Calculated properties

Sn2BaCs2Te4 [C2/m, No. 12], neutral barium self-interstitial, 27-atom cell, from the pure elements | r2SCAN+D3(BJ)-ATM | formation energy -0.58 eV
Mg2Si [Fm-3m, No. 225], neutral vacant magnesium site, 48-atom cell, Si-rich | WC (remark: doubtful: it includes the strain energy of another functional's geometry) | formation energy 1.63 eV
VW2Ta5C8 [Cm, No. 8], neutral vacant tantalum site (site 1 of 5), 48-atom cell, from the pure elements | LDA (remark: doubtful: it includes the strain energy of another functional's geometry) | formation energy 4.54 eV
CoTa4P [I422, No. 97], neutral tantalum-on-cobalt antisite, 24-atom cell, from the pure elements | LDA (remark: doubtful: it includes the strain energy of another functional's geometry) | formation energy 2.81 eV
Sn3GeO8 [C222], neutral Sn vacancy (site 1 of 2), 36-atom cell, from the pure elements | r2SCAN | formation energy 11.98 eV
Ga7Pt4Sr3 [P-1, No. 2], neutral vacant gallium site (5-fold site), 28-atom cell, from the pure elements | r2SCAN+SOC (remark: doubtful: it includes the strain energy of another functional's geometry) | formation energy 1.28 eV
Cs2UO2Cl4 [C2/m], neutral Cl vacancy, 36-atom cell, from the pure elements | r2SCAN (remark: doubtful: it includes the strain energy of another functional's geometry) | formation energy 2.71 eV
Zr3InCN [P-3m1], neutral N vacancy, 36-atom cell, from the pure elements | PET-OMAD-S (machine-learned potential) | formation energy 3.94 eV